Simulation summary

crystal	space group	case	theory	result
Sr₂Ga	No. 62	-	PBEsol	mean atomic volume 34.4 Å3/atom
Cd₂BeTe₃	No. 36	(310) surface plane	r2SCAN	surface formation energy 0.27 J/m^2